Simulation summary

[r²SCAN] CoCu2Pt9 (space group P4/mmm), neutral missing Pt atom (site 4 of 4), 48-atom cell: mean outward displacement of first-shell atoms from the defect site = -0.054 Å, displacement d_max of the most displaced host atom = 0.094 Å
[HSE06] VPd2NiGe2 (space group P-4m2), (001) surface, 13.3 Å film (remark: doubtful): workfunction = 4.70 eV
[HISS] Bi2S3Sb2Te3 (space group P2/m): calculated energy gap = 0.49 eV
[PBEsol] Mg3Sr4 (space group P6/mmm), neutral O in an interstitial position, 42-atom cell, Mg-rich: formation energy E_f = -5.50 eV
[LDA] PtAu3 (space group R-3m), (11-20) surface, 7.1 Å film: workfunction = 5.34 eV
[PBEsol] VO (vanadium(II) oxide), slab model of the (11-20) surface, about 9 Å thick, with Se for the outermost O: calculated energy gap = 0.00 eV
[r²SCAN] Sc4AsTe3 (space group I4/mmm), Br substituting for Te (site 1 of 2), 1 in 12: lattice parameter a = 5.745 Å, c lattice constant = 11.79 Å, average distance from the dopant site to its 6 nearest neighbors = 3.090 Å, change in average atomic volume = -0.258 %
[PBEsol] Y2Pd6B (space group P4/mmm), neutral Pd vacancy (14-fold site), 36-atom cell: electronic density of states near the Fermi level (within about 0.4 eV) = 0.278 states/eV per atom
[rVV10] Ga3In5Se8 (space group Pm), neutral missing Se atom (site 8 of 8), 32-atom cell, from the pure elements: formation energy E_f = 1.99 eV
[HSE06] U4O8BrCl3, sheet: maximum spin magnetic moment on a single atom = 1.053 μ_B
[PBEsol] Ti12Al4C7P (space group P-6m2), far pair: electronic density of states near the Fermi level (within about 0.4 eV) = 0.343 states/eV per atom, pair interaction energy E_int (negative values indicate attraction) = -0.178 eV
[BEEF-vdW] Sn3Sr2Zn5 (space group Cmm2), Ca on the Sr site (next to 4 Sn and 12 Zn), 1 in 6: electronic density of states near the Fermi level (within about 0.4 eV) = 0.284 states/eV per atom
[r²SCAN] Nb2W (001) surface (space group I4/mmm), 4.9 Å film: workfunction = 3.51 eV
[LAK] MgPb6S7 (001) surface (space group C2/m), 9.1 Å film: conduction band minimum below the vacuum level = 3.03 eV
[LDA] F5K4Rb (space group C2/m): electron band mass = 0.51 m0
[r²SCAN+rVV10] AuO2Sr (space group C2/m), neutral missing Sr atom, 24-atom cell, from the pure elements (remark: doubtful: it includes the strain energy of another functional's geometry): formation energy E_f = 8.45 eV
[r²SCAN] Ga3In2NiY3 (10-10) surface (space group P-62m), 6.1 Å film: calculated energy gap = 0.00 eV
[PET-OMat-S (machine-learned potential)] Ga2Pt2Rh (10-10) surface (space group P-3m1), 10.7 Å film: E_surf = 1.78 J/m^2
[r²SCAN] K2CN2 (dipotassium cyanamide) (space group C2/m), (100) face, 5.4 Å film: ionisation energy = 2.68 eV
[PBEsol] CaGa4O7 (space group C2/c), C substituting for O (site 2 of 4), 7.14% C: total spin moment ms of the cell = 2 μ_B
[rVV10] Cl4ORuTl (space group C2/m): electronic density of states near the Fermi level (within about 0.2 eV) = 0.449 states/eV per atom, Voigt–Reuss–Hill shear modulus = 22.24 GPa, Hill-averaged Young's modulus = 55.96 GPa, Poisson's ratio (Voigt–Reuss–Hill average) = 0.258
[HISS] I (space group P2/c), neutral I interstitial, 32-atom cell: calculated widest gap in the density of states around EF = 0.657 eV, maximum spin magnetic moment on a single atom = 0.284 μ_B [measured: undoped I (Cmce): band gap 1.3 eV]
[optB86b-vdW] InS2Sb3Te4 (space group P1): calculated energy gap = 0.27 eV
[PBEsol] Cl2Fr4O (100) surface (space group I4/mmm), 11.6 Å film: conduction band minimum below the vacuum level = 1.49 eV